Simulation summary

Within r²SCAN+rVV10 with PBEsol's Born charges and ε∞, rutile-phase TiO2 containing 2 Al in place of Ti and 1 vacant O site per 16 formula units (lowest arrangement found, (101) film strained 50% of the way to the lattice of IrO2, space group Cm, the ideal rutile cell's axes, single domain at 0 K and fixed strain) (remark: this method missed its lab check; the rutile cell can't hold a distortion that may lower it; a very soft mode makes the permittivity uncertain normal to the film; functionals give different space groups; for one orientation of the dopants; the cell is polar, so this may be a frozen ferroelectric's response; undoped rutile TiO2 comes out much too soft) is found to have a lowest principal static dielectric constant of 61.8, a median eigenvalue of the static permittivity tensor ε_s of 117 and a static relative permittivity ε_r (maximum principal value) of 710.

Within GGA-PBEsol, a (111) SrTiO3/SrHfO3 perovskite SL (alternating slabs of 1 and 3 cation planes, no applied stress, P21/c, pseudocubic basis (a ≤ b ≤ c), constant-strain value for one domain at 0 K) (remark: not checked against measurements; omits the quantum motion that keeps real SrTiO3 non-polar) is found to have a lowest principal static dielectric constant of 38.7, a median eigenvalue of the static permittivity tensor ε_s of 45.8 and a static relative permittivity ε_r (maximum principal value) of 50.5.